ZnSiN2 (space group P21/c) (at 5 GPa) was studied in DFT (PBE) (remark: doubtful: it includes the strain energy of another functional's geometry), where its ΔH relative to R3m equals -210.8 meV/atom.